Calculated properties

DFT (LDA) run on CuHfP2 in P4/nmm (remark: doubtful: the average over energy may be far from the value at the Fermi level itself, and can even change the other way) finished: density of electronic states g(E) within roughly 0.2 eV on either side of the Fermi level = 0.299 states/eV per atom
AM05 run on GaIr2Zn in Fm-3m finished: density of electronic states g(E) within roughly 0.2 eV on either side of the Fermi level = 0.234 states/eV per atom, average band velocity magnitude at E_F = 9.967 10⁵ m/s
DFT (r2SCAN) run on GaZnRh4Sc2 in P4/mmm finished: density of electronic states g(E) within roughly 0.2 eV on either side of the Fermi level = 0.307 states/eV per atom
hybrid DFT (HSE06) run on VZr2CN in C2 finished: density of electronic states g(E) within roughly 0.2 eV on either side of the Fermi level = 0.274 states/eV per atom
DFT-PBEsol run on La6LuScO2 in Fm-3m finished: density of electronic states g(E) within roughly 0.2 eV on either side of the Fermi level = 0.848 states/eV per atom
MS0 run on Hg2Mg2Ca in I4/mmm, in the unit cell of CaMg2Au2 finished: density of electronic states g(E) within roughly 0.2 eV on either side of the Fermi level = 0.464 states/eV per atom
hybrid DFT (HSE06) run on AlHfZr6 in P-6m2, in the unit cell of Ti6HfAl finished: density of electronic states g(E) within roughly 0.2 eV on either side of the Fermi level = 0.476 states/eV per atom
DFT (LDA) run on AlNiPSe in R3m finished: density of electronic states g(E) within roughly 0.2 eV on either side of the Fermi level = 0.750 states/eV per atom, average band velocity magnitude at E_F = 4.168 10⁵ m/s